Calculated properties

Calculations on a sheet of MoSe2 with r²SCAN yield a lattice constant a of 3.321 Å and a height between the outermost atoms of 3.310 Å. With r²SCAN, we obtain for a neutral S vacancy defect (site 3 of 3) in trigonal CdBe3S3Se (P3m1) (simulation box of 32 atoms) a mean outward shift of the defect site's first shell of neighbours of 0.021 Å and a largest shift of a host atom of 0.222 Å. With GGA-PBE, we obtain for the (11-20) surface of CuPt-ordered InAlP2 (R3m) (8.1 Å film) a surface energy of 0.67 J/m2. Calculations on In-site Hg (site 1 of 3) in triclinic ordered In0.5Ga0.5Sb (P1) (sublattice concentration 1/6) with GGA-PBEsol yield a substitution energy of 0.56 eV. With GGA-PBEsol, we obtain for tetragonal SnSi2Ge3(100) surface (I-4m2) (8.2 Å layer with hydrogen surface passivation) (remark: doubtful: it includes the strain energy of another functional's geometry) a surface energy relative to the bulk and H2 molecules of 0.260 J/m². Calculations on a 2D form of rhombohedral WSTe (R3m) (2 layers thick) with PBE+D3(BJ) yield a mean distance to the nearest neighbour of 2.525 Å, a height between the outermost atoms of 9.840 Å and a mean spacing of the layers of 6.433 Å. Calculations on the (10-11) facet of hexagonal diamond (carbon) (4.8 Å layer with hydrogen surface passivation) with GGA-PBE yield a distance between the film's outermost nuclei other than H of 4.752 Å and a shortest distance between two atoms other than H of 1.528 Å. Calculations on orthorhombic YSc2In2N5 (Immm) with GGA-PBEsol yield a lattice constant a of 3.288 Å, a lattice constant b of 4.674 Å, a lattice constant c of 16.15 Å, a density of 6.403 g/cm³, a mean distance to the nearest neighbour of 2.276 Å and a shortest distance between two atoms of 2.240 Å. Calculations on o-hafnium oxide(100) surface (Pca21) (7.9 Å thick layer) with SevenNet-l3i5 (machine-learned potential) yield a surface energy of 1.09 J/m2. Calculations on rhombohedral HfZr2Se6 (R-3) with PET-OMat-S+D3(BJ) (machine-learned potential) yield a volume of 24.3 Å³/atom. Calculations on a 2D form of monoclinic BiSbSeTe2 (C2/m) (2 layers thick) with HSE yield a calculated band gap of 0.68 eV. Calculations on Ga-site Cd (site 3 of 6) in trigonal Ga3P2Sb (P3m1) (5.56% Cd-doped) with GGA-PBE yield a calculated gap between filled and empty levels of 0.000 eV. With GGA-PBEsol, we obtain for cubic gadolinium monosulfide(110) surface (Fm-3m) (3.9 Å thick layer) (remark: not the ground state) a largest spin moment on one atom of 6.904 μB. Calculations on monoclinic HfNiGeSi(010) surface (P21/m) (5.5 Å thick layer) with LDA yield a work function of 4.42 eV. With EAM (force field), we obtain for orthorhombic CoPt2Cu(110) surface (Pmmm) (4.3 Å thick layer) (remark: doubtful) a surface energy of 2.34 J/m2. With MEAM (force field), we obtain for CoNi2Al3 (P21/m) (remark: doubtful: it relaxed to a cell whose proportions differ from the given one's by over 8%) a lowest optical phonon at the zone centre (negative if imaginary) of 87.75 cm⁻¹. With GGA-PBEsol, we obtain for monoclinic CdBiS2Br(010) surface (C2/m) (8.0 Å thick layer) an electron affinity of 4.28 eV. With GGA-PBE, we obtain for Ti-site Co in O3-NaTiO2 (R-3m) (sublattice concentration 1/7) (remark: doubtful) a spin polarisation near the Fermi level of 56.17 %, a net spin moment of the cell of 5.995 μB and a largest spin moment on one atom of 2.044 μB. Calculations on the (110) surface of zinc-blende SnC (F-43m) (3.6 Å film, hydrogen-capped) with PBE+D3 yield an electron affinity of 2.03 eV. Calculations on InAl3N4 (Cm) with HSE03 yield a calculated smallest direct gap of 3.257 eV. Calculations on trigonal Na2BaMgN2O8 (P-3) with GGA-PBE yield a bulk modulus of 69 GPa. With PET-OMAD-S (machine-learned potential), we obtain for a neutral Ge vacancy defect (3-fold site) in monoclinic Ge2Si3C3Sn2 (Cm) (30 atoms per supercell, pure elements as reference) a formation energy of 0.95 eV. With GGA-PBEsol, we obtain for a neutral O vacancy defect (site 1 of 5) in monoclinic ordered KTa0.5Nb0.5O3 (Pm) (30 atoms per supercell, pure elements as reference) a formation energy of 5.79 eV. Calculations on trigonal ordered Sc0.5Al0.5N(11-20) surface (P3m1) (5.0 Å thick layer) with PET-OMat-S (machine-learned potential) yield a surface energy of 1.53 J/m2. Calculations on a 2D form of monoclinic BiSbTe3 (P21/m) (2 layers thick) with HSE06@PBE yield an ionization potential of 4.85 eV. Calculations on a neutral As interstitial in zinc-blende aluminum arsenide (simulation box of 54 atoms) with GGA-PBE yield a largest shift of a host atom of 1.300 Å. Calculations on orthorhombic ordered Ga0.2Al0.8P (Imm2) with GGA-PBEsol yield a hole mass (harmonic mean over directions) of 0.316 m_e, a shear modulus (Hill average) of 47.02 GPa, a Young's modulus (Hill average) of 119.4 GPa, a Poisson's ratio (Hill average) of 0.270 and a Vickers hardness (empirical estimate) of 7.101 GPa. Calculations on WVS4 (Amm2) (under -3% of biaxial strain in the (10-10) plane) with PBE+D3(BJ) yield a lattice constant a of 11.50 Å, a lattice constant b of 3.053 Å and a lattice constant c of 5.496 Å. With GGA-PBEsol, we obtain for beta-zinc pyrovanadate(110) surface (C2/m) (10.1 Å thick layer) a calculated band gap of 2.27 eV. Calculations on Ga-site Ge in rhombohedral gallium phosphide (R-3m) (sublattice concentration 1/26) with r²SCAN yield a lattice constant a of 3.834 Å, a lattice constant c of 19.18 Å, a mean distance from the doped site to its 4 nearest neighbours of 2.405 Å and a change in volume per atom of -0.059 %. With GGA-PBEsol, we obtain for trigonal GaSc2N3(10-10) surface (P-3m1) (5.5 Å thick layer) a calculated smallest direct gap of 2.141 eV. Calculations on trigonal Co2AlSi2(0001) surface (P-3m1) (13.9 Å thick layer) with GGA-PBEsol yield a work function of 5.01 eV.